Simulation summary

C7H7NO2S4 in P21/c
functional: rVV10
ΔH_f: -0.24 eV/atom

La3PbN2 in I4/mmm
functional: revTPSS
remark: doubtful: it includes the strain energy of another functional's geometry
ΔH_f: -1.07 eV/atom

Ta2Pt2AlIn in P-4m2
functional: DFT-LDA
ΔH_f: -0.54 eV/atom

MgAg2SiSe4 in I-42m
functional: HSE
ΔH_f: -0.63 eV/atom